DFT results

## tetragonal calcium tin telluride Ca3SnTe4 (space group I4/mmm, tetragonal)
r2SCAN+rVV10 with independent particles and HSE06's gap, at long wavelengths results
static birefringence Δn (IPA): 0.638
zero-frequency IPA refractive index n(0): 3.29

## tetragonal silver cadmium aluminum selenide AgCd2AlSe4 (space group I-42m, tetragonal)
r2SCAN+rVV10 with independent particles and HSE06's gap, at long wavelengths results
static birefringence Δn (IPA): 0.024
zero-frequency IPA refractive index n(0): 2.45

## monoclinic LaOS (space group C2/m, monoclinic)
r2SCAN with independent particles and G0W0's gap, at long wavelengths results
static birefringence Δn (IPA): 0.201
zero-frequency IPA refractive index n(0): 2.18